A-La₂O₃, tantalum in an interstitial position | DFT-r2SCAN | shortest Ta–O separation, defect charge 0 2.27 Å | shortest Ta–O separation, defect charge -1 2.29 Å